{"formula": "Ag2Na2Cl3Br", "sg": "Pmm2", "xc": "PBE", "computed lowest direct bandgap [eV]": 2.278}
{"formula": "Y2CdZrO6", "sg": "P21/c", "xc": "PBE", "computed lowest direct bandgap [eV]": 2.029}